DFT results

* reaction Al(N(CH3)2)2(Cp)* → Al(N(CH3)2)(Cp)* + N(CH3)2* on Al/Cu-terminated η2-CuAl(001) (axes b < c < a): RPBE//rev-vdW-DF2 (remark: an adsorbate's ring lies on the surface, and has nearly left its metal) E_a from the adsorbed reactant 0.32 eV
* reaction Ir(hfac)(CO)2(g) + 3/4 AlH3(N(CH3)3)(g) → Ir(s) + 3/4 AlH2(hfac)(g) + 1/2 CF3CHO(g) + 3/4 N(CH3)3(g) + 1/8 C2H4(g) + 2 CO(g), hfac: hexafluoroacetylacetonate: optB88-vdW//rev-vdW-DF2 (remark: this method missed its lab check, putting depositions too far uphill) ΔE_el for the reaction 0.69 eV, reaction free energy ΔG(T = 200 °C, p_i = 1 bar for each gas) -1.22 eV, reaction free energy ΔG(T = 300 °C, p_i = 1 bar for each gas) -1.58 eV, reaction free energy ΔG(T = 400 °C, p_i = 1 bar for each gas) -1.95 eV